Computed values

Au₄S (No. 166); r2SCAN+rVV10; ΔHf 0.04 eV per atom